Calculated properties

r²SCAN+rVV10 gives trigonal KAsTeO₆ in No. 149 a mean atomic volume of 14.4 Å³/atom.

r²SCAN+U+rVV10 predicts that monoclinic CuFe₂Cl₆ in No. 9 has a G of 7 GPa and a Young's modulus of 18 GPa.

r²SCAN+rVV10 gives monoclinic BiSbSe₄ in No. 12 a mean atomic volume of 29.7 Å³/atom.

r²SCAN+rVV10 gives hexagonal FeIn₂Se₃S in No. 194 a ρ_calc of 5.73 g/cm3, an energy above the convex hull of competing phases of 59 meV/atom, a cohesive energy of 3.63 eV/atom and a D(EF) of 0.25 per eV per atom.

r2SCAN gives monoclinic Eu₃Dy₂Si₃ in No. 12 an E_f of -0.65 eV/atom.

r2SCAN predicts that orthorhombic Mn₂IrAl in No. 31 has a ρ_calc of 9.82 g/cm3, an energy above the convex hull of competing phases of -24 meV/atom, a cohesive energy of 4.87 eV/atom and a D(EF) of 0.44 per eV per atom.

r2SCAN gives PdHf2O6 in C2/c an E_f of -2.57 eV/atom.

r2SCAN predicts that orthorhombic HfBeB₂ in No. 62 has an E_f of -0.40 eV/atom.